Simulation summary

formula  space group  system  theory  static relative permittivity  observed
wolframite-type magnesium tungstate  P2/c, #13  applied [100]–[010] shear of +3.38%  DFT-PBEsol  13.8  unstrained MgWO4 (P2/c): static permittivity 18 (298 K, eps11 component, 5-500 kHz)